DFT results

Within r²SCAN, Co3Ni5 (space group Cmmm) is found to have a density of states within about 0.4 eV of the Fermi level of 0.905 states/eV per atom, a spin polarisation near the Fermi level of -70.83 %, a shear modulus (Hill average) of 76.76 GPa, a Young's modulus (Hill average) of 206.2 GPa, a largest spin moment on one atom of 2.010 μB and a Poisson's ratio (Hill average) of 0.343.
Within HSE06, AgZnHgGaS2Se2 (space group Cm) is found to have a formation energy of -0.5 eV per atom.
MgHg6Te7 (space group Cm) was studied in HSE06, where its theoretical gap between filled and empty levels equals 0.181 eV.
Within r²SCAN, LaFeF6 (space group Fm-3m) is found to have a magnetic moment of 0.6 μB per atom.
Within r²SCAN, a neutral Nb vacancy (14-fold site) in Nb3Mo2 (space group I4/mmm) (25-atom cell) is found to have a density of states within about 0.4 eV of the Fermi level of 0.851 states/eV per atom.
Sn incorporated on the As sublattice (Sn_As) in Th3As4 (space group I-43d) (substituted fraction x = 1/16) was studied in TASK (remark: doubtful), where its refractive index at 589 nm equals 3.899.
A neutral vacant Ag site (Va_Ag) (site 2 of 2) in SrAg2SnS3Se (space group P1) (32-atom supercell, referenced to the pure elements) was studied in SevenNet-l3i5 (machine-learned potential), where its formation energy equals 0.2 eV.
Ti2Fe (110) (space group I4/mmm) (12.5 Å slab) was studied in HSE12 (remark: doubtful: it includes the strain energy of another functional's geometry), where its surface energy equals 2.5 J/m².
A neutral Si-on-Sn antisite (site 1 of 2) in Sn2Si5Ge7 (space group P1) (28-atom cell, from the pure elements) was studied in r2SCAN+rVV10, where its formation energy equals -0.1 eV.
A nanosheet of TiSnPtS6 (space group R3) (2 layers thick) was studied in HSE06+D3 (remark: doubtful: the cells may differ in a second way, such as a distortion that only some of them made, so their differences needn't come from the stated change), where its theoretical smallest direct gap equals 1.988 eV.
A (110)-oriented film of Hf2Pt3Pd (thickness ≈ 7 Å, Au substituted for the outermost Pd) was studied in LDA (remark: doubtful), where its density of states within about 0.2 eV of the Fermi level equals 0.492 states/eV per atom.
The (010) surface of BeGeN2 (space group Pna21) (5.9 Å film) was studied in PBEsol, where its surface energy equals 2.1 J/m².
A nanosheet of MgMn2O8 (space group P-3m1) (1-layer) was studied in HSEsol (remark: doubtful), where its electron effective mass equals 4.56 electron masses.
Within r²SCAN, calcium nitride bromide (11-20) (space group R-3m) (5.5 Å slab) is found to have an electron affinity of 2.0 eV.
Within HSE06, CsK2Br3 (space group P-3m1) is found to have a theoretical widest gap near the Fermi level of 5.408 eV and a theoretical gap between filled and empty levels of 5.408 eV.
TiCoPtAl (space group I-4m2) was studied in vdW-DF3-opt1, where its density of states within about 0.4 eV of the Fermi level equals 0.664 states/eV per atom.
Within SOGGA, Sc3Ir2Cu (space group P2/m) is found to have a density of states within about 0.4 eV of the Fermi level of 0.533 states/eV per atom.
Within rVV10, a nanosheet of CdSn2S3 (space group Imm2) (1-layer) is found to have a formation energy of -0.5 eV per atom.
Within LDA, CoSn4 (100) (space group P4/nbm) (9.3 Å slab) (remark: doubtful: it includes the strain energy of another functional's geometry) is found to have a surface energy of 1.1 J/m².
Within HISS, the neutral H interstitial (H_i) in ScPt12Sn3 (space group P4/mmm) (supercell size: 32 atoms) is found to have a density of states within about 0.4 eV of the Fermi level of 0.279 states/eV per atom.
Nb10PtAu (space group P-1) was studied in r²SCAN, where its transverse speed of sound in a polycrystal equals 2.320 km/s and its elastic Debye temperature equals 298.7 K.
Within AM05, Bi incorporated on the Zr sublattice (Bi_Zr) (8-fold site) in Mn5Si3-type Zr5Si3 (3.33% Bi-doped) is found to have a density of states within about 0.4 eV of the Fermi level of 0.581 states/eV per atom.
Within HSE06, a neutral vacant Ni site (Va_Ni) (next to 2 Ir, 2 Ni and 6 Si) in Ir3Ni5Si8 (space group Cm) (32-atom supercell, referenced to the pure elements) (remark: doubtful: it includes the strain energy of another functional's geometry) is found to have a formation energy of 2.6 eV.
Within MS-PBEl, Re substituting for Hg in Cu2HgSnTe4 (space group I-42m) (1 in 4) (remark: doubtful: it includes the strain energy of another functional's geometry) is found to have a substitution energy of 3.1 eV.